Simulation summary

- URh2Ge2 (I4/mmm, tetragonal), uniaxial [100] strain of +0.8%: DFT (LDA) density of electronic states g(E) within roughly 0.4 eV on either side of the Fermi level 1.645 states/eV per atom, largest on-site spin moment 1.784 μB, strain energy 0.553 meV atom⁻¹, axial stress under uniaxial loading (tensile positive) 1.098 GPa